Calculated properties

[ωB97M-V/C-PCM//B3LYP-D4] reaction in water with reactants CH3COOH and Si(OH)(OSiH3)3 and products Si(OH)(OSiH3)2(OC(O)(CH3)) and SiH3(OH), undissociated molecules at 1 mol/L in pure water, no explicit solvent (remark: checked against only a few measurements): G(products) − G(reactants) at 25 °C = 26.9 kJ mol⁻¹
[HSE06-D3(BJ)//r2SCAN+rVV10] GaN(0001) with 75% of the surface Ga atoms terminated by OH and 25% by H2O, etch step *Ga + *OH + HF(g) → *Ga-F + H2O(g) (HF turning OH into H2O), 1.05 nm² cell (remark: not checked against measurements; a higher saddle may lie on the way; the polar slab has an unscreened field; the saddle covers only a later part of the step; the surface is metastable, as it has a lower form): barrier height measured from the initial state of the reaction path = 0.38 eV, saddle-point energy relative to the separated reactants = -0.53 eV, effective barrier including desorption, defined as the largest rise from any state to a later state = 0.66 eV